DFT results

Q: What does HSE06 on r2SCAN geometries give for a Ga atom (bonded to 5 O; 2.61 Å from the defect) at interstitial H (charge +1; as a hydroxyl; nearest metals Ga at 2.5 Å, Ga at 2.6 Å, Ga at 2.7 Å, In at 2.8 Å and Zn at 2.8 Å) in amorphous phase of InGaZnO4 (270 K/ps quench) (remark: such values missed their lab check; a learned potential made the glass)?
A: The quadrupole coupling C_Q of ⁷¹Ga is -34.5 MHz.